Calculated properties

According to DFT-r2SCAN, Ga2BiS4 (space group #126) has a cell volume per atom of 24.9 Å³ per atom.

At the r2SCAN+rVV10 level, Dy2CF2 (space group P-3m1) shows a ΔH_f of -2.78 eV/atom.

At the DFT-r2SCAN level, TiPuTh3N5 (space group #44) shows a ΔH_f of -1.69 eV/atom.

According to DFT-r2SCAN, CaC4 (space group Cmcm) has a K_0 of 109 GPa.

According to the study of a defect (r2SCAN, against HSE06's band edges, with one trapped carrier's self-interaction removed), a H interstitial defect (H_i) in SnZn10Mg9Te20 (space group #82) has a defect formation energy at mid-gap under the most favorable growth conditions of 1.00 eV.

At the DFT-HSE06 level, V8TaSn2GdO28 (space group #2) shows a theoretical band gap E_g of 4.02 eV.

At the DD-r2SCANH with spin-orbit coupling level, CdLi2Cl4 (space group #227) shows a DD-r²SCANH E_g(min. direct) − E_g(fundamental) of 0.00 eV.

According to DFT-HSE06, AlInCu2Te4 (space group #82) has a theoretical band gap E_g of 1.55 eV.

At the DFT-r2SCAN level, a neutral N vacancy defect (VN) in TiMn2N3 (space group #123) shows a total magnetic moment change ΔM upon vacancy formation of 0.32 μ_B.

At the DFT-HSE06 level, Hf3Y2N6 (space group #12) shows a theoretical smallest direct gap of 2.01 eV, a D_calc of 8.75 g/cm³ and an E_compound − E_competing phases of 31 meV/atom.

At the DFT-r2SCAN level, BeNi3Si2 (space group #19) shows a cell volume per atom of 10.3 Å³ per atom.

According to HSE06+D3, CuLiK2Te2 (space group #115) has a theoretical band gap E_g of 2.36 eV.

According to DFT-r2SCAN, Ga3Co4Y5 (space group #6) has an elastic shear modulus of 32 GPa and a Young's modulus E of 83 GPa.

According to RPBE, a (100) slab of double perovskite TaNdSr2O6 has an E_ad of H using RPBE of 0.76 eV.

At the DFT-r2SCAN level, the (11-21) surface of LaNiIn (space group P-62m) (another cut, no spin) shows a surface energy of 1.04 J/m^2.

At the DFT-r2SCAN level, the (102) surface of Li2NiZnSb2 (space group I-42d) (remark: on (102), with the saddle 0.35 eV below the gas) shows an energy barrier for dissociating gaseous H2 on the surface (r²SCAN) of 0 eV.

At the DFT-HSE06 level, Mg3B2N4 (space group P2/c) shows a cell volume per atom of 14.6 Å³ per atom.

According to DFT-r2SCAN, ZrPa2N3 (space group #164) has an elastic shear modulus of 123 GPa and a Young's modulus E of 315 GPa.

At the DFT-r2SCAN level, Pd6Zn2B (space group Fm-3m) shows a D_calc of 10.25 g/cm³, an E_compound − E_competing phases of 2 meV/atom, a cohesion energy of 4.16 eV/atom and an electronic DOS g(E_F) of 0.26 per eV per atom.

According to DFT-HSE06, VCo3N4 (space group #215) has a theoretical band gap E_g of 0.00 eV.

At the DFT-r2SCAN level, a (321) slab of BePt (space group #198) shows a surface energy of 1.92 J/m^2.

At the r2SCAN+D4 level, Ni3CrMoO12S (space group #2) shows a magnetic moment per atom of 0.00 μ_B/atom.

According to DFT-r2SCAN, a (131) slab of Zr4HfN6 (space group #12) has a surface energy of 1.32 J/m^2.

According to DFT-HSE06, ZnBi2O4 (space group #135) has a theoretical smallest direct gap of 3.58 eV.